{"formula": "2H-aluminum nitride", "case": "oxygen atom occupying a nitrogen lattice site adjacent to a titanium atom occupying an aluminum lattice site, net charge 0, S = 1 spin state, roughly Cs-symmetric", "xc": "DD-PBE0 on HSE06 geometries", "spin population summed over all Al atoms [electrons]": 0.13, "spin population summed over all N atoms [electrons]": 0.17, "spin population summed over all O atoms [electrons]": 0.07, "spin population summed over all Ti atoms [electrons]": 1.63}